Computed values

crystal	space group	functional	density of states at the Fermi energy [per eV per atom]
Y₂Rh₅Ga₄	No. 69	r²SCAN	0.46